compound & symmetry & theory & ⟨V_Bader⟩(N) [Å³] & ⟨V_Bader⟩(H) [Å³] & ⟨V_Bader⟩(Sb) [Å³] & ⟨V_Bader⟩(C) [Å³] & ⟨V_Bader⟩(Cl) [Å³] \\
\hline
C12H16Cl5N2Sb & P-1 & r²SCAN+rVV10 & 13.3 & 5.8 & 19.5 & 10.2 & 33.1 \\